First-principles data

InGaAl₄Sb₆ (Pm, No. 6), neutral antisite aluminum on the indium sublattice, 48 atoms per supercell by HISS → theoretical width of the largest electronic gap close to E_F 1.664 eV, theoretical E_LUMO − E_HOMO 1.664 eV
ScZrNi₂ (Fm-3m, No. 225), (110) surface plane, film thickness 11.1 Å by DFT-r2SCAN → electronic DOS in a window of about ±0.2 eV centered on the Fermi energy 0.798 states/eV per atom